Calculations on the reaction tBuCOOH → O2CtBu* + H* (by O-H scission, opening one of the surface's Si-O bonds; tBuCOOH = pivalic acid) on OH-terminated amorphous SiO2 (4.1 OH nm⁻²) (1.45 nm² slab cell, gas phase at 10 Pa) with transition-state theory on rev-vdW-DF2//r²SCAN+rVV10 (remark: this method missed its lab check on sticking probabilities; one patch of a glass that a learned potential made; the product can fall back, so it assumes a further step that takes 1 s; the slab has a lower form; with estimated vibrations) yield a common logarithm of the net per-site reaction rate in s⁻¹ at 150 °C, competition from other reactions ignored of -10.1, a common logarithm of the net per-site reaction rate in s⁻¹ at 250 °C, competition from other reactions ignored of -11.0, a common logarithm of the net per-site reaction rate in s⁻¹ at 350 °C, competition from other reactions ignored of -11.6 and a common logarithm of the net per-site reaction rate in s⁻¹ at 450 °C, competition from other reactions ignored of -12.1.